Computed values

| Compound | Space group | Theory | Centre-to-centre layer separation in the crystal [Å] | Shortest interlayer contact [Å] |
|---|---|---|---|---|
| orthorhombic CuHfSnS₃ | Pmma | r2SCAN+rVV10 | 7.40 | 3.41 |
| PtIrTe4 | P2/m | r2SCAN+rVV10 | 5.32 | 3.41 |